Computed values

formula; system; functional; remark; quadrupole coupling C_Q of ¹⁷O [MHz]
low-density amorphous InGaZnO₄ (5.24 g/cm³); O atom (bonded to 1 In and 2 Ga at 1.86 to 2.12 Å), defect-free, quenched sample 5; LAK on r2SCAN geometries; "such values missed their lab check; a learned potential made the glass"; 4.95